formula  space group  method  remark  ω<sub>TO</sub>(Γ) [cm⁻¹]  observed
perovskite terbium manganite  -  r²SCAN  the highest polar mode's  584  -
potassium triniobate (KNb<sub>3</sub>O<sub>8</sub>)  Cmcm  RPBE  the highest polar mode's  947  -
rock-salt nickel(II) oxide  -  optB88-vdW  -  350  zone-centre TO phonon 387 cm⁻¹ (298 K, neutron scattering)
potassium fluoride (KF)  Fm-3m  revPBE  -  141  zone-centre TO phonon 192 cm⁻¹ (far-infrared spectroscopy)
β-MnS  F-43m  r²SCAN+D4  -  292  -
B1 rubidium chloride  -  PBE0  -  106  zone-centre TO phonon 116 cm⁻¹ (infrared reflectivity oscillator fit)
rock-salt magnesium sulphide  -  LDA  -  252  zone-centre TO phonon 237 cm⁻¹ (NaCl type)
cubic barium fluoride  -  optB88-vdW  -  185  zone-centre TO phonon 184 cm⁻¹ (fluorite, 298 K)
tetragonal calcium tungsten oxide  -  r²SCAN  the highest polar mode's  793  -
α-trimanganese tetraoxide  -  PBEsol+U, on the crystal relaxed again in that, with a U of 3.9 eV on Mn  the highest polar mode's  591  -
NaCl-type rubidium iodide  -  rev-vdW-DF2  -  79.0  zone-centre TO phonon 74.75 cm⁻¹ (300 K)
monoclinic gallium(II) telluride  C2/m  r²SCAN0  the highest polar mode's  284  -
zinc-blende cuprous bromide  -  PBEsol  -  144  zone-centre TO phonon 135 cm⁻¹ (zincblende, 40 K)
pyrochlore La2Hf2O7  Fd-3m  HSE06+D3  the highest polar mode's  517  -
rutile ZnF2  P42/mnm  r²SCAN  the highest polar mode's  397  -
rubidium chlorate (RbClO<sub>3</sub>)  R3m  HSE06+D3  the highest polar mode's  1000  -